## reaction Ir(MeCp)(chd)(g) + 6 HCOOH(g) → Ir(s) + C6H6(g) + 12 CO(g) + 21/2 H2(g), chd: 1,3-cyclohexadiene
r2SCAN+rVV10//rev-vdW-DF2 results
remark: this method missed its lab check, putting depositions too far uphill
reaction energy without zero-point or thermal corrections: 15.40 eV
free energy change of the reaction at 200 °C, 1 bar of each gas: 1.75 eV
free energy change of the reaction at 300 °C, 1 bar of each gas: -0.53 eV
free energy change of the reaction at 400 °C, 1 bar of each gas: -2.82 eV

## reaction Ni(dmap)2(g) + CH3CH(CH3)OH(g) → Ni(s) + CH3C(CH3)O(g) + 2 HCN(g) + 2 CO(g) + 6 CH4(g), dmap: 1-dimethylamino-2-propoxide
optB88-vdW//rev-vdW-DF2 results
remark: this method missed its lab check, putting depositions too far uphill
reaction energy without zero-point or thermal corrections: 2.59 eV
free energy change of the reaction at 200 °C, 1 bar of each gas: -5.26 eV
free energy change of the reaction at 300 °C, 1 bar of each gas: -6.70 eV
free energy change of the reaction at 400 °C, 1 bar of each gas: -8.13 eV

## overall reaction MoI4(g) + 12 SiHCl3(g) = MoSi2(s) + 6 SiCl4(g) + 4 SiCl3I(g) + 6 H2(g)
rev-vdW-DF2 results
remark: this method missed its lab check, putting depositions too far uphill
reaction energy without zero-point or thermal corrections: -2.78 eV
free energy change of the reaction at 200 °C, 1 bar of each gas: -3.68 eV
free energy change of the reaction at 300 °C, 1 bar of each gas: -3.82 eV
free energy change of the reaction at 400 °C, 1 bar of each gas: -3.96 eV

## formation of solid Ti5Si3 via 5 Ti(CH3)Cl3(g) + 3 SiCl4(g) + 16 H2(g) → Ti5Si3(s) + 5 CH4(g) + 27 HCl(g)
RPBE//rev-vdW-DF2 results
remark: this method missed its lab check, putting depositions too far uphill
reaction energy without zero-point or thermal corrections: 16.32 eV
free energy change of the reaction at 200 °C, 1 bar of each gas: 11.71 eV
free energy change of the reaction at 300 °C, 1 bar of each gas: 10.64 eV
free energy change of the reaction at 400 °C, 1 bar of each gas: 9.59 eV

## reaction 7 AlH3(N(CH3)3)(g) + ZrF4(g) → ZrAl3(s) + 4 AlH2F(g) + 7 N(CH3)3(g) + 13/2 H2(g)
optB88-vdW//rev-vdW-DF2 results
remark: this method missed its lab check, putting depositions too far uphill
reaction energy without zero-point or thermal corrections: 3.62 eV
free energy change of the reaction at 200 °C, 1 bar of each gas: -2.83 eV
free energy change of the reaction at 300 °C, 1 bar of each gas: -4.05 eV
free energy change of the reaction at 400 °C, 1 bar of each gas: -5.28 eV

## reaction Ru(acac)2(CO)2(g) + 3 [AlH(CH3)2]2(g) → RuAl6(s) + 2 CH3CCC(CH3)O(g) + 2 CO(g) + H2(g) + 10 CH3(g) + 2 CH4(g) + 2 H2O(g), acac: acetylacetonate
optB88-vdW//rev-vdW-DF2 results
remark: this method missed its lab check, putting depositions too far uphill
reaction energy without zero-point or thermal corrections: 22.98 eV
free energy change of the reaction at 200 °C, 1 bar of each gas: 11.56 eV
free energy change of the reaction at 300 °C, 1 bar of each gas: 9.41 eV
free energy change of the reaction at 400 °C, 1 bar of each gas: 7.28 eV

## reaction TiI4(g) + 1/2 Si2Cl6(g) + 7/2 H2(g) → TiSi(s) + 3 HCl(g) + 4 HI(g)
rev-vdW-DF2 results
remark: this method missed its lab check, putting depositions too far uphill
reaction energy without zero-point or thermal corrections: 5.10 eV
free energy change of the reaction at 200 °C, 1 bar of each gas: 3.58 eV
free energy change of the reaction at 300 °C, 1 bar of each gas: 3.29 eV
free energy change of the reaction at 400 °C, 1 bar of each gas: 3.01 eV

## reaction Ni(iPr-amd)2(g) + 2 SiH2I2(g) → NiSi2(s) + 2 CH3CH(CH3)NCHCH3(g) + 2 CH3CN(g) + C2H2(g) + 2 H2(g) + 4 HI(g), iPr-amd: N,N'-diisopropylacetamidinate
RPBE//rev-vdW-DF2 results
remark: this method missed its lab check, putting depositions too far uphill
reaction energy without zero-point or thermal corrections: 4.94 eV
free energy change of the reaction at 200 °C, 1 bar of each gas: -1.76 eV
free energy change of the reaction at 300 °C, 1 bar of each gas: -2.94 eV
free energy change of the reaction at 400 °C, 1 bar of each gas: -4.13 eV

## Rh(CH2CHCH2)(CO)2(g) + 8 H2O(g) → Rh(s) + 5 CO2(g) + (21/2) H2(g)
r2SCAN+rVV10//rev-vdW-DF2 results
remark: this method missed its lab check, putting depositions too far uphill
reaction energy without zero-point or thermal corrections: 3.01 eV
free energy change of the reaction at 200 °C, 1 bar of each gas: -1.80 eV
free energy change of the reaction at 300 °C, 1 bar of each gas: -2.42 eV
free energy change of the reaction at 400 °C, 1 bar of each gas: -3.08 eV

## reaction Ti(CH3)Cl3(g) + 7 SiH3Cl(g) → TiSi2(s) + 5 SiCl2(g) + 10 H2(g) + CH4(g)
rev-vdW-DF2 results
remark: this method missed its lab check, putting depositions too far uphill
reaction energy without zero-point or thermal corrections: 5.15 eV
free energy change of the reaction at 200 °C, 1 bar of each gas: 0.20 eV
free energy change of the reaction at 300 °C, 1 bar of each gas: -0.73 eV
free energy change of the reaction at 400 °C, 1 bar of each gas: -1.67 eV

## overall reaction WO2Cl2(g) + 3 HCOOH(g) → W(s) + 3 CO2(g) + 2 HCl(g) + 2 H2O(g)
rev-vdW-DF2 results
remark: this method missed its lab check, putting depositions too far uphill
reaction energy without zero-point or thermal corrections: 0.83 eV
free energy change of the reaction at 200 °C, 1 bar of each gas: -1.09 eV
free energy change of the reaction at 300 °C, 1 bar of each gas: -1.45 eV
free energy change of the reaction at 400 °C, 1 bar of each gas: -1.81 eV

## reaction Sc(MeCp)3(g) + 1/2 Si2H6(g) → ScSi(s) + 3 cyclo[C(CH2)CHCHCHCH](g) + 3 H2(g)
rev-vdW-DF2 results
remark: this method missed its lab check, putting depositions too far uphill
reaction energy without zero-point or thermal corrections: 5.33 eV
free energy change of the reaction at 200 °C, 1 bar of each gas: 1.89 eV
free energy change of the reaction at 300 °C, 1 bar of each gas: 1.29 eV
free energy change of the reaction at 400 °C, 1 bar of each gas: 0.69 eV

## the reaction Cu(hfac)(cod)(g) + 3/2 [AlI3]2(g) + 7/2 H2(g) → CuAl2(s) + Al(hfac)I2(g) + cod(g) + 7 HI(g), cod: 1,5-cyclooctadiene, hfac: hexafluoroacetylacetonate
rev-vdW-DF2 results
remark: this method missed its lab check, putting depositions too far uphill
reaction energy without zero-point or thermal corrections: 5.50 eV
free energy change of the reaction at 200 °C, 1 bar of each gas: 3.05 eV
free energy change of the reaction at 300 °C, 1 bar of each gas: 2.59 eV
free energy change of the reaction at 400 °C, 1 bar of each gas: 2.15 eV

## reaction HfCp2Cl2(g) + SiHCl3(g) + 7 H2(g) → HfSi(s) + 5 C2H4(g) + 5 HCl(g)
rev-vdW-DF2 results
remark: this method missed its lab check, putting depositions too far uphill
reaction energy without zero-point or thermal corrections: 5.64 eV
free energy change of the reaction at 200 °C, 1 bar of each gas: 4.68 eV
free energy change of the reaction at 300 °C, 1 bar of each gas: 4.35 eV
free energy change of the reaction at 400 °C, 1 bar of each gas: 4.05 eV

## ZrI4(g) + 3 SiH3CH3(g) → ZrSi2(s) + SiI4(g) + 3 H2(g) + 3 CH4(g)
RPBE//rev-vdW-DF2 results
remark: this method missed its lab check, putting depositions too far uphill
reaction energy without zero-point or thermal corrections: -0.12 eV
free energy change of the reaction at 200 °C, 1 bar of each gas: -1.29 eV
free energy change of the reaction at 300 °C, 1 bar of each gas: -1.54 eV
free energy change of the reaction at 400 °C, 1 bar of each gas: -1.79 eV

## the reaction 3/2 [RhCl(CO)2]2(g) + 8 SiH2I2(g) → Rh3Si4(s) + 4 SiI4(g) + 6 CO(g) + 13/2 H2(g) + 3 HCl(g)
rev-vdW-DF2 results
remark: this method missed its lab check, putting depositions too far uphill
reaction energy without zero-point or thermal corrections: -0.64 eV
free energy change of the reaction at 200 °C, 1 bar of each gas: -6.42 eV
free energy change of the reaction at 300 °C, 1 bar of each gas: -7.50 eV
free energy change of the reaction at 400 °C, 1 bar of each gas: -8.58 eV